[DFT (r2SCAN)] monoclinic TlBa2BiO6 (thallium barium bismuth oxide) (No. 12): energy offset between the first and second valence bands = 0.06 eV
[DFT (r2SCAN)] rhombohedral NaAlNb(PO4)3 (No. 161): energy offset between the first and second valence bands = 0.09 eV
[r2SCAN+rVV10] monoclinic Hg3SnTe2F6 (No. 12): energy offset between the first and second valence bands = 0.06 eV
[DFT (r2SCAN)] orthorhombic Na2ZnH4 (sodium zinc hydride) (No. 62): energy offset between the first and second valence bands = 0.01 eV
[DFT (r2SCAN)] orthorhombic SrCa2WN4 (strontium calcium tungsten nitride) (No. 61): energy offset between the first and second valence bands = 0.00 eV
[r2SCAN+rVV10] orthorhombic ZnTlSb (zinc thallium antimonide) (No. 62): energy offset between the first and second valence bands = 0.14 eV
[r2SCAN+rVV10] C3H12F3N (Pnma): energy offset between the first and second valence bands = 0.00 eV
[r2SCAN+rVV10] Tl2CdSnTe4 (I-42m): energy offset between the first and second valence bands = 0.54 eV
[DFT (r2SCAN)] orthorhombic BaCuAsS3 (No. 55): energy offset between the first and second valence bands = 0.00 eV
[DFT (r2SCAN)] trigonal Ca10(AsO4)6Se (No. 147): energy offset between the first and second valence bands = 0.00 eV
[DFT (r2SCAN)] trigonal Cs4BaP6O18 (No. 159): energy offset between the first and second valence bands = 0.00 eV
[r2SCAN+rVV10] monoclinic Ba3As2S7 (No. 15): energy offset between the first and second valence bands = 0.00 eV